Calculated properties

Crystal, System, Functional, Ionization energy [eV]
tetragonal HfO2 (100) surface, 8.9 Å slab, DFT-LDA, 5.4